Simulation summary

formula & system & theory & remark & result \\
\hline
the aqueous cleavage of the Si-H bond of Si(OSiH3)3-H (a cluster model of silicon's native oxide) by HF & 3 further explicit waters, etchant at 1 mol/L, associative path & PBE0-D3(BJ)/SMD//B3LYP-D4 & this method missed its lab check; the change with temperature is unreliable & log10 of the per-bond transition state theory rate in s⁻¹ at 80 °C in 1 M etchant -0.5 \\
F⁻-induced Ge-Ge bond breaking in GeH(OH)2-GeH3 (a germanium cluster model) in water & 3 further explicit waters, etchant at 1 mol/L, associative path & LC-ωPBE-D3(BJ)/SMD//B3LYP-D4 & this method missed its lab check; the change with temperature is unreliable; ωB97M-V's barriers for Ge and SiGe are far above those from measured etch rates & log10 of the per-bond transition state theory rate in s⁻¹ at 80 °C in 1 M etchant -8.8 \\
Si-O bond breaking by F⁻(aq) in SiO2 modeled as a Si(OSiH3)(OH)2-OH cluster & 3 further explicit waters, etchant at 1 mol/L, associative path & ωB97M-V/C-PCM//B3LYP-D4 & this method missed its lab check; the change with temperature is unreliable & log10 of the per-bond transition state theory rate in s⁻¹ at 80 °C in 1 M etchant 1.1 \\
Zn-O bond cleavage in Zn(OH)(H2O)2-OZn(OH)(H2O)2 (a cluster model for In, Ga, Zn or Sn oxides such as IGZO or ITO) by aqueous HBr & 3 further explicit waters, etchant at 1 mol/L, its parts already together, a path on which the metal first binds the new group & ωB97M-V/C-PCM//B3LYP-D4 & this method missed its lab check; the change with temperature is unreliable; the metal has fewer neighbors than in many solids, so may react far more easily than its film; the metal may hold too few waters; ωB97M-V's barriers on metals are below measured ones; forms with a further bridge, which can be much lower, were left out & common logarithm of the transition-state theory (TST) rate per bond per second with 1 molar pre-associated etchant at 80 °C 8.5 \\
breaking of the Mo-O bond in a cluster model of MoO3, MoO2(OH)-OMoO2OH, on reaction with H3PO4 in the aqueous phase & 3 further explicit waters, etchant at 1 mol/L, a path on which the metal first binds the new group & LC-ωPBE-D3(BJ)/SMD//B3LYP-D4 & this method missed its lab check; the change with temperature is unreliable; the metal has fewer neighbors than in many solids, so may react far more easily than its film; the metal may hold too few waters; ωB97M-V's barriers on metals are below measured ones; forms with a further bridge, which can be much lower, were left out & log10 of the per-bond transition state theory rate in s⁻¹ at 80 °C in 1 M etchant 7.9; log10 of the per-bond transition state theory rate in s⁻¹ at 160 °C in 1 M etchant 6.7 \\
W-O bond breaking by OH⁻(aq) in WO3 modeled as a WO2(OH)-OWO2OH cluster & 3 further explicit waters, etchant at 1 mol/L, hydrolysis & PBE0-D3(BJ)/SMD//B3LYP-D4 & this method missed its lab check; the change with temperature is unreliable; the metal has fewer neighbors than in many solids, so may react far more easily than its film; the metal may hold too few waters; ωB97M-V's barriers on metals are below measured ones; forms with a further bridge, which can be much lower, were left out & log10 of the per-bond transition state theory rate in s⁻¹ at 80 °C in 1 M etchant 8.0 \\
breaking of the Si-O bond in a cluster model of SiO2, Si(OSiH3)(OH)2-OSiH3, on reaction with HF in the aqueous phase & 6 further explicit waters, etchant at 1 mol/L, associative path & LC-ωPBE-D3(BJ)/SMD//B3LYP-D4 & this method missed its lab check; the change with temperature is unreliable & log10 of the per-bond transition state theory rate in s⁻¹ at 80 °C in 1 M etchant 1.3 \\
the aqueous cleavage of the Ge-Si bond of GeH2(SiH3)-SiH3 (a cluster model of SiGe) by HF2⁻ & 3 further explicit waters, etchant at 1 mol/L, direct path with no adduct & PBE0-D3(BJ)/SMD//B3LYP-D4 & this method missed its lab check; the change with temperature is unreliable; ωB97M-V's barriers for Ge and SiGe are far above those from measured etch rates & log10 of the per-bond transition state theory rate in s⁻¹ at 80 °C in 1 M etchant -12.9 \\
Si–O bond cleavage by aqueous F⁻ in the low-k organosilicate cluster model Si(CH3)(OH)2-OH & 3 further explicit waters, etchant at 1 mol/L, associative path & LC-ωPBE-D3(BJ)/SMD//B3LYP-D4 & this method missed its lab check; the change with temperature is unreliable & log10 of the per-bond transition state theory rate in s⁻¹ at 80 °C in 1 M etchant -2.8 \\
HF2⁻-mediated Si–N bond breaking in the Si(NH2)F2-NHSiH3 cluster model of silicon nitride in water & 3 further explicit waters, etchant at 1 mol/L, associative path & PBE0-D3(BJ)/SMD//B3LYP-D4 & this method missed its lab check; the change with temperature is unreliable; ωB97M-V's Si-N barriers are far below those from measured etch rates & log10 of the per-bond transition state theory rate in s⁻¹ at 80 °C in 1 M etchant 5.9 \\
aqueous-phase silicon–nitrogen bond hydrolysis assisted by NH3 in silicon nitride modeled as the Si(OH)3-NH2 cluster & 3 further explicit waters, etchant at 1 mol/L, associative path & PBE0-D3(BJ)/SMD//B3LYP-D4 & this method missed its lab check; the change with temperature is unreliable; ωB97M-V's Si-N barriers are far below those from measured etch rates & log10 of the per-bond transition state theory rate in s⁻¹ at 80 °C in 1 M etchant 5.0 \\
the aqueous cleavage of the Si-Si bond of Si(SiH3)(OH)2-SiH3 (a cluster model of silicon) by HF & 3 further explicit waters, etchant at 1 mol/L, associative path & DLPNO-CCSD(T)/CBS//B3LYP-D4 plus ωB97M-V/SMD solvation & this method missed its lab check; the change with temperature is unreliable & log10 of the per-bond transition state theory rate in s⁻¹ at 80 °C in 1 M etchant -0.9 \\
hydrolysis of the Si–O bond in the SiO2 cluster model Si(OSiH3)F2-OSiH3 by H2O in aqueous solution & 3 further explicit waters, in pure water, associative path & DLPNO-CCSD(T)/CBS//B3LYP-D4 plus ωB97M-V/SMD solvation & this method missed its lab check; the change with temperature is unreliable & decadic logarithm of the Eyring–Polanyi rate per bond in s⁻¹ at 80 °C in neat water 2.9; decadic logarithm of the Eyring–Polanyi rate per bond in s⁻¹ at 160 °C in neat water 2.9 \\
Si-N bond-breaking reaction in wet etching of silicon nitride (modeled as a SiF3-NHSiH3 cluster) by aqueous OH⁻ with N(CH3)4⁺ & 3 further explicit waters, etchant at 1 mol/L, its parts already together, associative path & PBE0-D3(BJ)/SMD//B3LYP-D4 & this method missed its lab check; the change with temperature is unreliable; ωB97M-V's Si-N barriers are far below those from measured etch rates & common logarithm of the transition-state theory (TST) rate per bond per second with 1 molar pre-associated etchant at 80 °C 4.7 \\
removal of residual Cl from SiO2 via Si–Cl cleavage by OH⁻(aq) in the cluster model Si(OSiH3)(OH)2-Cl & 3 further explicit waters, etchant at 1 mol/L, direct path with no adduct & r2SCAN-D4/SMD//B3LYP-D4 & this method missed its lab check; the change with temperature is unreliable & log10 of the per-bond transition state theory rate in s⁻¹ at 80 °C in 1 M etchant 5.4 \\
Si–H oxidation in SiH2(SiH3)–H (Si model cluster) by HO2⁻(aq) & 3 further explicit waters, etchant at 1 mol/L, multistep oxidation & PBE0-D3(BJ)/SMD//B3LYP-D4 & this method missed its lab check; the change with temperature is unreliable & log10 of the per-bond transition state theory rate in s⁻¹ at 80 °C in 1 M etchant 1.4 \\